cubic Pu3Al (Pm-3m, no. 221), (111) slab / DFT-r2SCAN / E_vac − E_F 3.12 eV
orthorhombic PuRuB4 (Cmmm, no. 65), (131) slab / DFT-r2SCAN / E_vac − E_F 3.86 eV
Hf4Al5 (I4/mmm), (110) surface / DFT-r2SCAN / E_vac − E_F 4.37 eV
monoclinic La2Cu2Al (C2/c, no. 15), (021) slab / DFT-r2SCAN / E_vac − E_F 3.15 eV
orthorhombic Ba3ZnIn (Pmc21, no. 26), (010) slab / DFT-r2SCAN / E_vac − E_F 2.16 eV
hexagonal GaHf3N2 (P63/mmc, no. 194), (10-10) slab / DFT-r2SCAN / E_vac − E_F 3.31 eV
hexagonal ScAl2B6 (P6/mmm, no. 191), (11-21) slab / DFT-r2SCAN / E_vac − E_F 4.09 eV
orthorhombic Sc3IrZn2 (Cmmm, no. 65), (100) slab / DFT-r2SCAN / E_vac − E_F 3.72 eV
orthorhombic LaNiSi2 (Cmcm, no. 63), (131) slab, spin polarization neglected / DFT-PBEsol / E_vac − E_F 3.60 eV
C14 MoBe2, (11-20) slab / r2SCAN+rVV10 / E_vac − E_F 4.90 eV
Nb2NiSi2 (P4/mbm), (111) surface, no spin / DFT-r2SCAN / E_vac − E_F 4.33 eV
gamma-TiCu, (001) slab / DFT-r2SCAN / E_vac − E_F 4.50 eV
orthorhombic Mn2CoB2 (Cmmm, no. 65), (111) slab / DFT-r2SCAN / E_vac − E_F 4.83 eV
Mo2Be (I4/mcm), (111) surface / DFT-r2SCAN / E_vac − E_F 4.31 eV
LaNiIn4 (Cmcm), (100) surface, no spin / DFT-r2SCAN / E_vac − E_F 3.95 eV
Rh3Pb2S2 (C2/m), (001) surface / r2SCAN+rVV10 / E_vac − E_F 4.76 eV
Ti2NbO6 (P42/mnm), (100) surface / DFT-r2SCAN / E_vac − E_F 4.75 eV
Cu2HfGa (P63/mmc), (11-20) surface / DFT-r2SCAN / E_vac − E_F 4.73 eV
monoclinic Sc5O (C2/c, no. 15), (110) slab / DFT-r2SCAN / E_vac − E_F 3.50 eV
rhombohedral Mg6Al7 (R-3m, no. 166), (10-11) slab / DFT-r2SCAN / E_vac − E_F 3.72 eV
rhombohedral Th2PbC (R-3m, no. 166), (10-17) slab / DFT-r2SCAN / E_vac − E_F 3.16 eV
monoclinic AgMn3Cl8 (C2/m, no. 12), (001) slab / r2SCAN+rVV10 / E_vac − E_F 6.82 eV
triclinic V4O7 (P-1, no. 2), (214) slab / DFT-r2SCAN / E_vac − E_F 5.00 eV
monoclinic La2C2Se (C2/c, no. 15), (101) slab / DFT-r2SCAN / E_vac − E_F 2.49 eV
monoclinic ScHf5N5 (C2/m, no. 12), (010) slab / DFT-r2SCAN / E_vac − E_F 2.66 eV
orthorhombic Nb5Sn (Cmmm, no. 65), (131) slab / DFT-r2SCAN / E_vac − E_F 4.45 eV
orthorhombic Ca2Ni7P4 (Pmn21, no. 31), (010) slab, spin polarization neglected / DFT-r2SCAN / E_vac − E_F 3.04 eV
Th5Cu6 (Cmmm), (101) surface / DFT-r2SCAN / E_vac − E_F 3.44 eV
orthorhombic Fe5Al6 (Immm, no. 71), (123) slab / r2SCAN+rVV10 / E_vac − E_F 4.65 eV
orthorhombic SmAuGa (Pnma, no. 62), (101) slab / DFT-r2SCAN / E_vac − E_F 3.13 eV
orthorhombic Hf3SiC (Cmcm, no. 63), (130) slab / DFT-r2SCAN / E_vac − E_F 4.07 eV
orthorhombic Sr7Pb3N2 (Cmmm, no. 65), (110) slab / DFT-r2SCAN / E_vac − E_F 2.44 eV